First-principles data

| Crystal | Space group | Theory | Remark | Result |
|---|---|---|---|---|
| α-LiUO2(PO4) | P-1 | r²SCAN | - | electron density-of-states effective mass 22 m0; 300 K effective density of conduction-band states N_C 2.5e+21 per cm³; spacing of the two lowest CBs 0.05 eV; m_h 10 m0; m_dh* 6.7 m0; N_v at 300 K 4.4e+20 per cm³ |
| C8H9NO6 | Pc | r2SCAN + SOC | - | magnitude of the valence-band spin splitting 0.00 meV; spin splitting of the conduction band 0.00 meV |
| Ti6ZnC4 | Cmcm | r²SCAN | - | g(E_F) 0.35 per eV per atom |
| Y3ScIn4 | P4/mmm | r²SCAN | - | volume-normalised absorption cross-section of a small spherical particle in water over 400–700 nm 15 μm²/μm³; volume-normalised absorption cross-section of a small spherical particle in water over 700–1350 nm 4.1 μm²/μm³ |
| FeAl2O4 | Imma | HSE | - | computed band gap 3.15 eV |
| PtGeTe | Pca2_1 | r²SCAN | - | Te 5s electron count per atom (filled states) 1.8; occupied Te 5s band center relative to the valence band maximum -11.75 eV; Te 5p electron count per atom (filled states) 4.1; occupied Te 5p band center relative to the valence band maximum -3.55 eV |
| BaScO(AsO4) | C2/c | r²SCAN | elastically unstable | C11 152 GPa; C12 47.3 GPa; C13 47.6 GPa; C22 213 GPa; C23 67.9 GPa; C33 168 GPa |
| Yb3Ge8 | P-1 | r²SCAN | - | imaginary part of the dielectric constant due to interband transitions at 0.5 eV 42; imaginary part of the dielectric constant due to interband transitions at 0.75 eV 36; imaginary part of the dielectric constant due to interband transitions at 1 eV 24; imaginary part of the dielectric constant due to interband transitions at 1.25 eV 20; imaginary part of the dielectric constant due to interband transitions at 1.5 eV 20; imaginary part of the dielectric constant due to interband transitions at 2 eV 19 |
| Ca3Pd9AuB2 | P-3m1 | r²SCAN | - | volume 17.6 A^3/atom |
| Sr3Ru4O12 | I4/mmm | r²SCAN | - | nearest-neighbour bond length d(Ru–O) 1.96 Å; nearest-neighbour bond length d(Sr–O) 2.51 Å |
| Nb2VB2 | P4/mbm | r²SCAN | - | Re ε_r at 633 nm wavelength 3.8; ε_2 at 633 nm 26 |
| Cu4Au4Ge | I4/mmm | r²SCAN | - | N(E_F) including spin-orbit coupling 0.29 per eV per atom |
| CaPdSn | Pnma | r²SCAN | - | shear modulus G 26.2 GPa; modulus of elasticity 70.3 GPa; Poisson's ratio σ 0.34; crystal density 6.48 g/cm3; bulk modulus (K) 72.0 GPa; universal anisotropy index A^U 0.66 |
| KHgCrCl6 | P-31c | r2SCAN+U+rVV10 | - | separation of the two highest valence bands in the VBM spin channel 0.00 eV |
| Tl2FeTiO6 | R3 | r2SCAN+U | - | average net Bader charge per Tl atom 1.40 e; average net Bader charge per Fe atom 1.94 e; average net Bader charge per Ti atom 2.36 e; average net Bader charge per O atom -1.18 e |
| RbPmTe4 | P4/nbm | r2SCAN+rVV10 | - | volume 36.0 A^3/atom |
| CuAuSb3 | P-6c2 | r²SCAN | - | volume 22.6 A^3/atom |
| dhcp Pr | P63/mmc | r²SCAN | - | Re ε_r at 633 nm wavelength -8.6; ε_2 at 633 nm 22 |
| Na3Ca2PaTe6 | C2/m | r2SCAN+rVV10 | - | Pa 6d electron count per atom (filled states) 2.8; Pa 5f electron count per atom (filled states) 1.7; occupied Pa 5f band center relative to the valence band maximum -0.62 eV; Te 5s electron count per atom (filled states) 1.8; occupied Te 5s band center relative to the valence band maximum -9.70 eV; Te 5p electron count per atom (filled states) 4.9 |
| Li2ScIrO6 | P2_1/c | r²SCAN | - | magnetic moment per atom 0.00 Bohr magnetons per atom |
| orthorhombic Sb2Se3 | Pnma | r2SCAN+rVV10 | - | C11 30.0 GPa; C12 15.7 GPa; C13 14.5 GPa; C22 83.1 GPa; C23 23.2 GPa; C33 43.0 GPa |
| LaSnGe2 | P4/mmm | r²SCAN | - | reflectance at 450 nm 67 %; reflectance at 550 nm 70 %; reflectance at 633 nm 73 %; reflectance at 650 nm 73 % |
| KPtF6 | R-3m | r²SCAN | - | abs(m_spin) on Pt (SOC) 0.27 Bohr magnetons; total spin magnetic moment with spin-orbit coupling 0.69 μB per formula unit |
| La2Ni3CuSi4 | P-4m2 | r²SCAN | - | C11 233 GPa; C12 53.3 GPa; C13 94.7 GPa; C33 191 GPa; C44 91.1 GPa; C66 49.0 GPa |
| SrHg4F12 | Im-3 | r²SCAN | - | saturation magnetization 0.019 T; spin polarisation at the Fermi level 2 % |
| Pd2RhSe4 | P-1 | r²SCAN | - | g(E_F) 0.50 per eV per atom |
| BaCa2Bi2O7 | I4/mmm | r²SCAN | metallic, and in good metals electrons carry most of the heat | K/G 2.55; longitudinal sound velocity v_L 5.10 km s⁻¹; transverse wave speed c_T 2.59 km s⁻¹; average sound speed v_avg 2.90 km s⁻¹; Debye characteristic temperature 343 K; minimum phonon thermal conductivity 0.90 W/m·K |
| CaCu2S2 | P-3m1 | HSE | - | computed band gap 2.42 eV |
| Sc3Ag4Ge2Si2 | Immm | r²SCAN | - | heat of formation -0.41 eV per atom |
| Na3InPu3Se8 | R-3m | r2SCAN+rVV10 | - | magnitude of the In quadrupole coupling constant 12.7 MHz; frequency of the uppermost In NQR line 2.11 MHz |
| NiInNbS3 | Cmcm | r²SCAN | - | C11 137 GPa; C12 27.0 GPa; C13 20.5 GPa; C22 49.4 GPa; C23 12.9 GPa; C33 175 GPa |
| C8H14Cl2N10 | P-1 | r²SCAN | - | non-SOC r2SCAN band gap 2.19 eV |